| formula | space group | case | theory | surface formation energy [J m⁻²] |
|---|---|---|---|---|
| (111) TlMgCl₃ surface | Pnma, no. 62 | - | r²SCAN+rVV10 | 0.44 |
| TaNiB | Cmcm | (150) surface, no spin | r2SCAN | 3.12 |